When a (010) slab of MgSn5Te6 [No. 12] (film thickness 19.8 Å) is calculated with rVV10, the electron affinity is 4.34 eV.
We ran TASK on a (010) slab of Pb3S2Se [No. 11] (film thickness 8.4 Å) and found that its electron affinity is 2.30 eV.
We ran PBEsol+D3 on a (100) slab of Ba2CaB2S6 [No. 12] (film thickness 14.9 Å) and found that its electron affinity is 2.30 eV.
When a (110) slab of FrK2As [No. 225] (film thickness 11.7 Å) is calculated with DFT-HSE06, the electron affinity is 1.97 eV.
When a (101) slab of CaCoF4 [No. 88] (film thickness 9.4 Å) is calculated with r2SCAN+rVV10, the electron affinity is 2.23 eV.
When the (11-20) surface of SrAuBi [P63mc] (4.8 Å film) is calculated with DFT (LDA), the electron affinity is 3.00 eV.
When a sheet of TiP2S6 [No. 146] (1 layer thick) is calculated with HSEsol, the electron affinity is 4.71 eV.
When the (110) surface of B4CO4 [I-4] (12.1 Å film) is calculated with DFT-r2SCAN, the electron affinity is 2.45 eV.